Sn₄Ge₃ [P1], neutral vacant Ge site (site 5 of 6), cell size N_atoms = 28 / PBEsol / density of states within about 0.4 eV of the Fermi level: 0.294 states/eV per atom
Zn₂Sr [P6₃/mmc] / HSE06 (remark: doubtful: it includes the strain energy of another functional's geometry) / formation energy: -0.16 eV/atom
Ba2SiSe4 [Ama2], Ga substituting for Si, 1 in 4 / r2SCAN / lattice constant a: 10.62 Å / lattice constant b: 10.99 Å / lattice constant c: 7.751 Å / mean distance from the doped site to its 4 nearest neighbours: 2.424 Å / change in volume per atom: 0.041 %
Sn₄AgPt₂ [R3̄m], Ga replacing Sn (4-fold site), substitution level 1/16 / HSE06 / substitution energy: -0.25 eV